At the r2SCAN+rVV10 level, an isolated yttrium adatom on Ru(0001) at full hydrogen coverage of the fcc hollows shows an adatom–H bond length (shortest) at the lowest-barrier diffusion transition state of 2.09 Å, a transition-state height above the clean surface's topmost atom, for the lowest-barrier hop of 1.16 Å, a q_Bader(TS), lowest-barrier hop of 1.58 e and a size of the adatom's Hirshfeld spin moment at the activated state of the easiest hop of 0.00 μ_B.

According to r2SCAN+rVV10, an adsorbed Sb monomer on TiN(111) with a full NH overlayer that continues the N sublattice (remark: it has partly or wholly broken a bond of the surface; an idealized termination) has a minimum adatom–H distance in the ground-state adsorption geometry of 1.74 Å, an adatom height at the lowest-energy site, relative to the outermost atom of the clean surface of 1.05 Å, a Bader charge at the most stable site of 0.64 e and an absolute Hirshfeld spin moment of the adatom at its most stable site of 0.38 μ_B.